First-principles data

When Li2SbAsO6 (space group R-3) (R-3 order with 100% unlike pairs) is calculated with SCAN, the energy relative to the ordered R3 structure is 1.334 meV per atom. We ran LAK on cubic CHgRu3 (space group Pm-3m) and found that its calculated electronic band gap is 0.0 eV.